Calculated properties

| compound | symmetry | case | theory | remark | result |
|---|---|---|---|---|---|
| K2NiPbN6O12 | Fm-3, No. 202 | point defect V_O^0, 44-atom cell | r2SCAN+rVV10 | - | net spin magnetisation per cell 4 μ_B; largest local magnetic moment (spin contribution) 1.508 μ_B |
| iron gold antimonide (FeAuSb4) | P2_1/c, No. 14 | (010)-oriented surface, 12.8 Å film | HSE06 | doubtful: it includes the strain energy of another functional's geometry | surface energy 0.28 J m⁻² |
| diamond (carbon) | - | point defect Be_C, 1 in 54 | mBJ | doubtful | R at 589 nm 19.43 %; real part of the complex refractive index at 589 nm 2.357; optical extinction coefficient at a wavelength of 589 nm 0.657; real part of the complex refractive index at 193 nm 2.652; optical extinction coefficient at a wavelength of 193 nm 0.139 |
| Hf-Mn-Ga compound Hf2Mn3Ga | P6_3/mmc, No. 194 | - | PBEsol | - | density of states N(E) averaged over approximately EF ± 0.4 eV 0.996 states/eV per atom; arithmetic mean of the Voigt and Reuss shear moduli 91.26 GPa; polycrystalline Young's modulus (Hill) 236.9 GPa; C11 319.2 GPa; C12 141.1 GPa; C13 122.1 GPa |
| Ir-Co-Zn compound Ir2CoZn | P4mm, No. 99 | (110)-oriented surface, 3.8 Å film | BEEF-vdW | - | net magnetic moment μ 0.69 μ_B/atom |
| ordered In0.375Al0.625N | Cm, No. 8 | point defect V_N^0 (site 1 of 8), 48-atom cell, from the pure elements | HSE06 | doubtful: it includes the strain energy of another functional's geometry | formation energy 3.25 eV |
| yttrium iridium rhodium boride (Y2Ir4RhB4) | Fmmm, No. 69 | - | BEEF-vdW | - | density of states N(E) averaged over approximately EF ± 0.4 eV 0.281 states/eV per atom |
| Ru-Ni-Pt-Pd compound RuNi2Pt2Pd | I-4m2, No. 119 | - | PET-OMat-S (machine-learned potential) | - | bulk modulus B0 216 GPa |
| zirconium cobalt ruthenium silicide (Zr2CoRuSi2) | C2/m, No. 12 | - | SevenNet-l3i5 (machine-learned potential) | - | ZrCoSi–ZrRuSi mixing energy (Cmcm endmembers as reference) -28.71 meV per atom |
| B27 iron monoboride | - | (001)-oriented surface, 7.9 Å film | BLYP | - | density of states N(E) averaged over approximately EF ± 0.2 eV 0.687 states/eV per atom; near-EF spin polarization -44.12 %; largest local magnetic moment (spin contribution) 1.811 μ_B |
| In2BPAs2 | Imm2, No. 44 | point defect As_P^0, 30-atom cell | PBEsol | - | density of states N(E) averaged over approximately EF ± 0.4 eV 0.122 states/eV per atom |
| BiIn3Sb2Te9 | Cm, No. 8 | isolated sheet, 1 layer | rVV10 | - | formation energy per atom -0.10 eV/atom |
| calcium gold arsenide (CaAuAs) | P-6m2, No. 187 | (11-20)-oriented surface, 15.2 Å film | r2SCAN+rVV10+SOC | doubtful: it includes the strain energy of another functional's geometry | surface energy 1.04 J m⁻² |
| BeCd4Te5 | Imm2 | neutral Te vacancy (next to 2 Be and 2 Cd), 30-atom cell | DD-RSH-CAM | - | calculated largest gap near EF 2.181 eV; calculated electronic gap between occupied and empty levels 2.181 eV |
| magnesium cadmium zinc telluride (Mg2CdZn3Te6) | P1, No. 1 | point defect V_Zn^0 (site 2 of 3), 24-atom cell | PBEsol | doubtful | net spin magnetisation per cell 0.449 μ_B; largest local magnetic moment (spin contribution) 0.078 μ_B |
| strontium indium aluminum telluride (SrInAlTe4) | P4/nbm, No. 125 | (100)-oriented surface, 4.1 Å film | PBEsol | - | CBM depth below vacuum 3.76 eV |
| zirconium lead oxide (Zr6Pb2O) | P4/mnc, No. 128 | point defect V_Zr^0 (site 1 of 2), 36-atom cell | r2SCAN | - | density of states N(E) averaged over approximately EF ± 0.4 eV 0.733 states/eV per atom |
| BaAu2 | I41/amd | (110) surface, 7.8 Å film | r2SCAN | - | ⟨dNN⟩ 2.940 angstrom; slab thickness d between the centres of the outermost atoms 6.026 angstrom; shortest interatomic distance 2.727 angstrom |
| ZrS2 | P63mc | As substituting for S (site 1 of 2), 1 in 16 | r2SCAN+D3(BJ) | - | lattice constant a 3.680 angstrom; lattice constant c 11.75 angstrom; ⟨dNN⟩ (dopant site, 3-fold coordination) 2.692 angstrom; volumetric strain based on volume per atom -0.255 % |
| Fe-Co-Pd-Ni compound FeCoPd2Ni5 | Cm, No. 8 | - | EAM (force field) | - | arithmetic mean of the Voigt and Reuss shear moduli 55.51 GPa; polycrystalline Young's modulus (Hill) 148.6 GPa; maximum zone-centre phonon frequency ω_max of the modelled cell 264.6 1/cm; Co2Pd2Ni5–Fe2Pd2Ni5 mixing energy (C2/m endmembers as reference) -0.770 meV per atom; Hill-averaged Poisson ratio 0.339; polycrystalline longitudinal sound velocity 4.885 km s⁻¹ |
| Ba4SbTe2Br | I4/mmm, No. 139 | - | PBEsol | - | formation energy per atom -1.69 eV/atom |
| Sr-Ga-Bi compound SrGaBi | Pnma, No. 62 | (110)-oriented surface, 8.4 Å film | HISS+SOC | - | workfunction 3.43 eV |
| Sc6As5Te | C2/m, No. 12 | point defect Te_Sc^0 (site 2 of 2), 36-atom cell, from the pure elements | r2SCAN+D3(BJ) | - | formation energy 5.67 eV |
| Ru-Rh-Al compound Ru2RhAl3 | P4/mmm, No. 123 | point defect V_Ru^0, 24-atom cell | optB88-vdW | - | density of states N(E) averaged over approximately EF ± 0.4 eV 0.500 states/eV per atom |